HfZrO4 (P21), Bi on Zr's site, an ordered alloy / DD-RSH-CAM / distance between Bi and its nearest neighbor O in the +1 charge state 2.03 Å / displacement of Bi from the lattice site in charge state +1 0.05 Å / distance between Bi and its nearest neighbor O in the -1 charge state 2.19 Å / displacement of Bi from the lattice site in charge state -1 0.10 Å
indium gallium zinc oxide (R3m), point defect Bi$_{Ga}$ / HSE06 / distance between Bi and its nearest neighbor O in the +2 charge state 2.01 Å / displacement of Bi from the lattice site in charge state +2 0.03 Å / distance between Bi and its nearest neighbor O in the +1 charge state 2.10 Å / displacement of Bi from the lattice site in charge state +1 0.04 Å / distance between Bi and its nearest neighbor O in the 0 charge state 2.17 Å / displacement of Bi from the lattice site in charge state 0 0.06 Å
hexagonal La2O3 (P-3m1), Bi on La's site / DD-RSH-CAM (remark: this charge state isn't settled) / distance between Bi and its nearest neighbor O in the +2 charge state 2.10 Å / displacement of Bi from the lattice site in charge state +2 0.24 Å / distance between Bi and its nearest neighbor O in the 0 charge state 2.13 Å / displacement of Bi from the lattice site in charge state 0 0.16 Å / distance between Bi and its nearest neighbor O in the -3 charge state 2.21 Å / displacement of Bi from the lattice site in charge state -3 0.55 Å
cubic yttrium oxide, point defect Bi$_{Y}$, on the 8a site with 6 O neighbours at a mean 2.28 Å / r²SCAN / distance between Bi and its nearest neighbor O in the +2 charge state 2.14 Å / displacement of Bi from the lattice site in charge state +2 0.01 Å